Calculated properties

Compound; Symmetry; Case; Theory; Remark; Result; measured
ScGaAlInN4; Pm; -; RS-DDH; -; calculated energy band gap 3.1 eV; -
CaCu4In; F-43m; neutral nitrogen interstitial defect, 24-atom cell, from the pure elements; DFT-HSE06; doubtful: it includes the strain energy of another functional's geometry; ΔEf 1.7 eV; -
Hf3Te2; I4/mmm; aluminum substitutional on hafnium (10-fold site), 16.7% Al; r²SCAN+D3(BJ); -; "lattice parameter a 3.638 angstrom; lattice parameter c 17.93 angstrom; ⟨dNN⟩ (dopant site, 10-fold coordination) 3.050 angstrom; per-atom volume change ΔV/V0 -3.900 %"; -
Al2InAs3; Cmc21; -; DFT-r2SCAN; -; bulk modulus 70 GPa; -
Ti2MoAu; Fm-3m; (110) surface, 4.5 Å film; DFT-PBEsol; -; N(E) within ~0.2 eV of EF 1.059 states/eV per atom; -
Bi2O2Se; C2/c; (100) surface, 4.1 Å film; HISS+SOC; -; electron affinity (EA) 2.8 eV; -
Ga8Te4SeS3; Pm; bismuth substitutional on tellurium (site 4 of 4), 1 in 8; r²SCAN+D4; doubtful; calculated largest gap near EF 0.218 eV; -
TaMoRh8; Cmmm; -; DFT-PBEsol; -; "polycrystalline longitudinal sound velocity 6.045 km s⁻¹; shear sound speed (polycrystalline) 3.340 km s⁻¹; Debye temperature from elastic constants 459.2 K"; -
WMo4S5Se5; Cm; isolated sheet, 2 layers; r²SCAN+D3(BJ); -; calculated smallest valence-to-conduction band gap at the same k-point 1.501 eV; -
Sc5Ge3; Fmmm; manganese substitutional on scandium (14-fold site), 1 in 20; DFT-PBEsol; -; energy of substitution 1.2 eV; -
AsNbO4; P-1; Sn substituting for As, 1 in 6; DFT (LDA); -; "net spin magnetic moment per cell 1.001 μ_B; maximum local spin moment 0.342 μ_B"; -
Zr3Ti4As4; Immm; neutral titanium-on-arsenic antisite (9-fold site), 33-atom cell; DFT-r2SCAN; -; "mean outward relaxation of the nearest neighbours around the defect 0.072 angstrom; maximum displacement of a host atom from its unrelaxed position 0.231 angstrom"; -
Fe3Pt4In; Pmmm; -; DFT-PBEsol; -; magnetic moment 1.2 Bohr magnetons per atom; -
Fe5Ir(010) surface; Cmmm; 4.3 Å film; SevenNet-l3i5 (machine-learned potential); -; E_surf 3.2 J m⁻²; -
SrZnO2 (strontium zincate); P3121; nitrogen substitutional on oxygen, 1 in 18; DFT-HSE06; -; "calculated occupied-unoccupied gap 2.255 eV; net spin magnetic moment per cell 1 μ_B; maximum local spin moment 0.676 μ_B"; -
Fe3Co; Cmmm; -; DFT-r2SCAN; -; "N(E) within ~0.4 eV of EF 0.449 states/eV per atom; spin polarization near EF -40.88 %; maximum local spin moment 2.873 μ_B"; -
YAl6; P4/nbm; lanthanum substitutional on yttrium, 1 in 4; r²SCAN+D3(BJ); doubtful: it includes the strain energy of another functional's geometry; energy of substitution -0.1 eV; -
Sc6IrSb2(10-10) surface; P-62m; 19.8 Å film; DFT-HSE06; -; electron work function 3.1 eV; -
Pb3SeSTe; C2/c; -; DFT-PBEsol; -; mixing enthalpy with respect to Immm Pb3S2Te and Immm Pb3Se2Te 2.189 meV/atom; -
ZrMn6GaGe5; P-6m2; silicon substitutional on germanium (site 4 of 4), 1 in 15; r²SCAN+rVV10; -; energy of substitution -0.1 eV; -
Ag2CdGeS4; Pmn21; Hg substituting for Cd, 1 in 4; DFT-PBEsol; -; energy of substitution 0.9 eV; -
Ti4CuBi2(100) surface; I4/mcm; 10.5 Å film; DFT-r2SCAN; -; "mean distance to the closest neighbouring atom 2.642 angstrom; separation of the film's two opposite outermost atomic planes 9.252 angstrom; shortest interatomic contact 2.411 angstrom"; -
MgSc2N; P63/mmc; -; BLYP; -; N(E) within ~0.2 eV of EF 1.042 states/eV per atom; -
MgCd2Se3(100) surface; C2/m; 11.8 Å film; SevenNet-0+D3(BJ) (machine-learned potential); -; E_surf 0.8 J m⁻²; -
HfSe2 (hafnium(IV) selenide); R-3m; isolated sheet, 1 layer; DFT (LDA); -; energy of cleavage 0.2 J m⁻²; -
TiClI2; Ama2; neutral titanium vacancy, 32-atom cell, from the pure elements; DFT-r2SCAN; doubtful: it includes the strain energy of another functional's geometry; ΔEf 2.4 eV; -
CdSe (cadmium(II) selenide); Pmmn; -; DFT-HSE06; -; calculated smallest valence-to-conduction band gap at the same k-point 1.552 eV; CdSe (P63mc): band gap 1.74 eV (300 K)
Mg2ZnO3(100) surface; Cmc21; 9.8 Å film; DFT-HSE06; -; calculated energy band gap 4.1 eV; -
CaGeO3 (calcium metagermanate); C2/c; (001)-oriented surface, 8.0 Å film; DFT-HSE06; -; electron affinity (EA) 3.0 eV; -
CoNiSnSb; Pmma; -; DFT-PBEsol; -; E_form -0.2 eV per atom; -
Ir3Ge; I4/mcm; neutral iridium vacancy (13-fold site), 32-atom cell; DFT-r2SCAN; -; N(E) within ~0.4 eV of EF 0.652 states/eV per atom; -
HgAl4Sb4Te; Cm; -; DFT-r2SCAN; -; volume per atom 31 Å³/atom; -